Computed values

r²SCAN predicts that Al4Ga3LiCa2 (space group P-4m2) (at the lattice parameters of Ca2CuGa3Al4) has a mean distance to the closest neighbouring atom of 2.661 Å and a mean Li-site bond distance (CN = 4) of 2.559 Å.
SCAN+rVV10 gives NbFeLaBaO6 (space group I-4) an average volume per atom of 12.9 Å³ per atom.
SG4 predicts that Ag3Au2Y3 (space group P-62m) has a DOS near EF (about ±0.2 eV) of 0.605 states/eV per atom.
MACE-MPA-0 (machine-learned potential) predicts that SnNiCu (space group P-62m) has a formation energy from the elements of 0.03 eV per atom.
rev-vdW-DF2 gives CN6O (space group Pnma) (+1.5% biaxial strain in the (001) plane) (remark: doubtful) an average electron effective mass of 3.29 m_e.
PET-OMat-S (machine-learned potential) predicts that In3Zn3Ag2 (space group R32) (remark: without LO-TO splitting) has a maximum zone-center phonon frequency (no LO-TO splitting) of 193 cm⁻¹.
rev-vdW-DF2 predicts that 6R-tantalum diselenide (+1% uniaxial strain parallel to [11-20]) has a DOS near EF (about ±0.2 eV) of 0.630 states/eV per atom.
PET-OMat-S (machine-learned potential) predicts that Mn2LaGe2N (space group Cmmm) has a compression modulus of 94 GPa.
HSE predicts that ordered MgSb0.5As1.5 (space group Cmc21) (P = 2 GPa) has a longest Sb–X distance (X = first-shell neighbor) of 2.627 Å and a relative volume change of -3.667 %.
HSE gives Pt5O8 (space group F-43m) a theoretical minimum direct energy gap of 0.871 eV.
HSE predicts that Ca2SiSe4 (space group P21/m) has an average volume per atom of 25.7 Å³ per atom.
HSE gives NiSc5Mg4 (space group P4/mmm) a theoretical electronic band gap of 0.00 eV.